Computed values

orthorhombic V$_{2}$TeO$_{7}$ (Pca2$_{1}$, orthorhombic); r2SCAN meta-GGA; calculated density: 3.17 g/cm³; energy above the convex hull of competing phases: 21 meV/atom; cohesive energy of the solid: 5.18 eV per atom